Simulation summary

Q: What does r2SCAN+rVV10 give for a surface O atom (bonded to H and Si, and to Hf of the adsorbate; donating an H bond to O; 0.4 Å below the adsorbate-free surface's top heavy atom; one of 2 alike) beside intact adsorbed HfI4 on a-SiO₂ with OH coverage of 4.1 nm⁻² (coverage 0.69 per nm²) (remark: one small patch, and a learned potential made the glass; the surface is metastable, as it has a lower form)?
A: The r(O-H) is 1.00 Å, the r(O-Si) is 1.63 Å, the O–Hf bond length to the adsorbate is 2.30 Å and the hydrogen-bond distance from the donated H to the O acceptor is 1.57 Å.

Q: What does r2SCAN+rVV10 give for a surface O atom (bonded to H and 2 Al, and to Ti of the adsorbate; donating 2 H bonds to O; 0.1 Å below the adsorbate-free surface's top heavy atom) beside the adsorbed product of the step O-H* + O-TiCl3* → (O)2TiCl2* + HCl (earlier: TiCl4 binds at O-H and loses Cl as HCl) on hydroxylated α-Al2O3(0001), with 15.3 bridging OH per nm² (coverage 0.73 per nm²) (remark: the product may have lower forms)?
A: The r(O-H) is 0.98 Å, the distance from O to its nearest bonded Al neighbour is 1.86 Å, the longest O–Al bond length is 1.96 Å, the O–Ti bond length to the adsorbate is 2.16 Å and the d_min(H···O) as H-bond donor is 2.03 Å.